{"compound": "Na5AsO4Te", "space_group": "P4/nmm", "method": "HISS", "remark": "doubtful", "hole eff. mass (directional harmonic avg.) [m₀]": 1.746}
{"compound": "NbW4S8Se2", "space_group": "Cm", "method": "r²SCAN+rVV10", "density of electronic states g(E) within roughly 0.4 eV on either side of the Fermi level [states/eV per atom]": 0.237}
{"compound": "tetragonal AuK5I4", "space_group": "I4/mmm, tetragonal", "method": "HSEsol", "effective mass of electrons [m₀]": 0.62}
{"compound": "cubic Ru3ZrC", "space_group": "Pm-3m, cubic", "system": "Mo dopant on a Zr site (Mo_Zr), on 1 of 8 sublattice sites", "method": "MACE-MPA-0 (machine-learned potential)", "energy of substitution [eV]": 2.82}
{"compound": "rhombohedral KHS (potassium hydrosulfide)", "space_group": "R3m, rhombohedral", "system": "(11-20) facet, slab thickness = 7.4 Å", "method": "r²SCAN+rVV10", "E_vac − E_VBM [eV]": 4.96}
{"compound": "LaRhGe", "space_group": "I41md", "system": "(110) surface, 12.2 Å film", "method": "r2SCAN meta-GGA", "mean distance to the closest neighbouring atom [Å]": 2.591, "z_max − z_min of the slab's atomic positions [Å]": 10.94, "min. internuclear distance [Å]": 2.410}
{"compound": "rhombohedral InHf2N", "space_group": "R-3m, rhombohedral", "system": "B dopant on a N site (B_N), on 1 of 7 sublattice sites", "method": "HSE06 hybrid DFT", "density of electronic states g(E) within roughly 0.4 eV on either side of the Fermi level [states/eV per atom]": 0.296}
{"compound": "tetragonal Ni3RuTi4", "space_group": "P4/mmm, tetragonal", "system": "Co dopant on a Ru site (Co_Ru), on 1 of 4 sublattice sites", "method": "r2SCAN meta-GGA", "density of electronic states g(E) within roughly 0.4 eV on either side of the Fermi level [states/eV per atom]": 1.160}
{"compound": "NbRh2Al", "space_group": "P4/mmm", "system": "(110) surface, 6.1 Å film", "method": "r2SCAN meta-GGA", "surface energy per unit area [J/m^2]": 2.44}
{"compound": "orthorhombic Sn2Ca5Sb", "space_group": "Fmmm, orthorhombic", "system": "Pb dopant on a Sn site (Pb_Sn), on 1 of 8 sublattice sites", "method": "r²SCAN-L", "remark": "doubtful: it includes the strain energy of another functional's geometry", "energy of substitution [eV]": 0.37}
{"compound": "TaFe2Al", "space_group": "P4/mmm", "system": "Si substituting for Al, 1 in 8", "method": "HSEsol", "remark": "doubtful", "total magnetic moment per cell [μ_B]": 1.001}
{"compound": "Nb3V2Tl", "space_group": "Cmmm", "method": "r²SCAN-L", "computed VBM–CBM gap [eV]": 0.00}
{"compound": "antarcticite (CaH12O6Cl2)", "system": "neutral native H interstitial (H_i), 42-atom simulation cell, with respect to the elemental phases", "method": "DFT-LDA", "remark": "doubtful: it includes the strain energy of another functional's geometry", "E_f [eV]": 3.40}
{"compound": "WNi7", "space_group": "P-6m2", "system": "neutral W-on-Ni antisite (site 3 of 3), 24-atom cell, W-rich", "method": "r²SCAN-L", "remark": "doubtful: it includes the strain energy of another functional's geometry", "E_f [eV]": 0.90}
{"compound": "rhombohedral B5PAs3Sb", "space_group": "R3m, rhombohedral", "method": "r2SCAN meta-GGA", "hole eff. mass (directional harmonic avg.) [m₀]": 0.276}
{"compound": "ZrTe", "space_group": "P-6m2", "method": "optPBE-vdW", "density of electronic states g(E) within roughly 0.4 eV on either side of the Fermi level [states/eV per atom]": 0.302}
{"compound": "hexagonal Rh6NbZr", "space_group": "P6_3/mmc, hexagonal", "system": "neutral Nb vacancy (V_Nb), 48-atom simulation cell", "method": "TM", "density of electronic states g(E) within roughly 0.4 eV on either side of the Fermi level [states/eV per atom]": 0.909}
{"compound": "tetragonal Al2CuCr", "space_group": "P4/mmm, tetragonal", "system": "neutral Al on the Cr site (Al_Cr), 32-atom simulation cell", "method": "HSE06 hybrid DFT", "density of electronic states g(E) within roughly 0.4 eV on either side of the Fermi level [states/eV per atom]": 0.273, "DOS spin polarization near EF [%]": 0.59, "total magnetic moment per cell [μ_B]": 22.71, "maximum site-projected spin moment [μ_B]": 3.361}
{"compound": "beta-gallium nitride", "system": "Cl dopant on a N site (Cl_N), on 1 of 16 sublattice sites", "method": "DFT (PBEsol)", "remark": "doubtful", "energy of substitution [eV]": 4.12}
{"compound": "monoclinic Zn2Sr3Ba", "space_group": "C2/m, monoclinic", "system": "(1 1 0) facet, slab thickness = 12.8 Å", "method": "r2SCAN meta-GGA", "E_vac − EF [eV]": 2.56}
{"compound": "YAl", "space_group": "Pm-3m", "system": "neutral Al-on-Y antisite, 32-atom cell, Al-rich", "method": "HSE06 hybrid DFT", "remark": "doubtful: it includes the strain energy of another functional's geometry", "E_f [eV]": 0.22}
{"compound": "PbSnSTe", "space_group": "P21/m", "system": "(010) surface, 4.3 Å film", "method": "GW (G0W0@r²SCAN)", "computed smallest valence-to-conduction band gap at the same k-point [eV]": 2.552}
{"compound": "tetragonal AuPd3", "space_group": "I4/mmm, tetragonal", "system": "(1 0 0) facet, slab thickness = 9.8 Å", "method": "v2-sregTM", "density of electronic states g(E) within roughly 0.2 eV on either side of the Fermi level [states/eV per atom]": 1.533}
{"compound": "monoclinic HgSn2Pb3Te6", "space_group": "Pm, monoclinic", "system": "Ga dopant on a Pb site (Ga_Pb) (site 2 of 3), on 1 of 6 sublattice sites", "method": "HSE06 hybrid DFT", "density of electronic states g(E) within roughly 0.4 eV on either side of the Fermi level [states/eV per atom]": 0.235}
{"compound": "tetragonal Mn2K2RbF7", "space_group": "I4/mmm, tetragonal", "system": "Ga dopant on a Mn site (Ga_Mn), on 1 of 4 sublattice sites", "method": "PBEsol+DMFT", "remark": "not the ground state", "largest local d moment surviving at long times in the paramagnet [μ_B]": 4.912, "largest instantaneous d-shell moment m_inst [μ_B]": 4.920}
{"compound": "tetragonal MgBa8", "space_group": "I4/mmm, tetragonal", "system": "(1 1 0) facet, slab thickness = 10.1 Å", "method": "r2SCAN meta-GGA", "density of electronic states g(E) within roughly 0.2 eV on either side of the Fermi level [states/eV per atom]": 1.800}
{"compound": "hexagonal ReUB3", "space_group": "P6_3/mmc, hexagonal", "system": "Sc dopant on a U site (Sc_U), on 1 of 12 sublattice sites", "method": "HSE03", "remark": "doubtful", "density of electronic states g(E) within roughly 0.4 eV on either side of the Fermi level [states/eV per atom]": 0.363}
{"compound": "tetragonal Pb2BaF5I", "space_group": "P4/nmm, tetragonal", "system": "(1 0 0) facet, slab thickness = 6.0 Å", "method": "DFT (PBEsol)", "mean distance to the closest neighbouring atom [Å]": 2.379, "z_max − z_min of the slab's atomic positions [Å]": 6.319, "min. internuclear distance [Å]": 2.148}
{"compound": "monoclinic PtSn2S6", "space_group": "C2/m, monoclinic", "system": "two-dimensional (2D) nanosheet, N = 2 layers", "method": "rev-vdW-DF2", "remark": "doubtful", "effective mass of electrons [m₀]": 0.44}
{"compound": "Sc4FeRh3", "space_group": "I4/mmm", "system": "neutral Sc-on-Rh antisite (site 2 of 2), 32-atom cell", "method": "r2SCAN meta-GGA", "average outward displacement of the defect's nearest neighbors [Å]": 0.090, "maximum host-atom displacement [Å]": 0.123}
{"compound": "tetragonal MnCuCs2Cl6", "space_group": "I4/mmm, tetragonal", "system": "(1 0 0) facet, slab thickness = 3.6 Å", "method": "HSE06 hybrid DFT", "E_vac − E_VBM [eV]": 7.10}
{"compound": "B8N3P4As", "space_group": "Pmm2", "system": "Al substituting for B (site 1 of 6), 1 in 32", "method": "CAM-B3LYP", "computed maximum gap around the Fermi energy [eV]": 3.670, "computed gap between the highest occupied and lowest unoccupied levels [eV]": 3.670}